Simulation summary

RPBE gives Pb diffusion along the Σ5(310)[001] STGB in fcc Rh (remark: the same calculation in r2SCAN missed its lab check) a Q along [001] (formation + migration) of 1.99 eV and a Q along [1-30] (formation + migration) of 2.17 eV.
DFT-r2SCAN predicts that grain-boundary diffusion of Al in the fcc Ir Σ5 (001) twist boundary (remark: this method missed its lab check) has a Q along [310] (formation + migration) of 2.36 eV, a Q along [-130] (formation + migration) of 2.39 eV, a minimum activation energy over directions, referenced to bulk diffusion of -1.75 eV and a Qgb,min − Q_bulk + E_seg of -1.94 eV.
RPBE predicts that Ga migration along the fcc Cu Σ11 (113)[1-10] symmetric tilt GB (remark: the same calculation in r2SCAN missed its lab check) has a Q along [1-10] (formation + migration) of 1.08 eV, a Q along [33-2] (formation + migration) of 1.49 eV, a minimum activation energy over directions, referenced to bulk diffusion of -0.53 eV and a Qgb,min − Q_bulk + E_seg of -0.61 eV.